| formula | symmetry | system | method | remark | result |
|---|---|---|---|---|---|
| monoclinic InZr2N3 | C2/m | - | LDA | - | density of states within about 0.4 eV of the Fermi energy 0.217 states/eV per atom |
| orthorhombic Y2Ir2In | Immm | - | LDA | - | volume 20 Å3/atom |
| monoclinic Ag2InGaSe2Te2 | C2 | under biaxial strain of +1% in the (001) plane | r2SCAN | - | strain energy per atom 1.350 meV per atom; direction-averaged in-plane stress σ_ip (positive for tension) 0.733 GPa |
| rock-salt barium selenide | Fm-3m | - | PET-OMAD-S (machine-learned potential) | - | aggregate compressional wave velocity V_P 3.617 km s⁻¹; speed of sound (shear waves, polycrystal) 2.012 km s⁻¹; Debye temperature derived from elastic moduli 203.3 K |
| orthorhombic FeRu3Ga12 | Amm2 | - | r2SCAN | without LO-TO splitting | highest-frequency Γ mode without LO–TO splitting 328 1/cm |
| TaPt2 | Cmcm | - | PBEsol | - | density of states within about 0.2 eV of the Fermi energy 0.442 states/eV per atom |
| MoSi2-type Au2Al | - | (110)-plane biaxial strain: +3%, cell clamped out of plane | EAM (force field) | - | lowest ω_opt(Γ) (< 0 if imaginary) 79.84 1/cm |
| orthorhombic silver thiophosphate (Ag3PS4) | Pmn2_1 | - | LDA | doubtful: it includes the strain energy of another functional's geometry | formation enthalpy -0.2 eV per atom |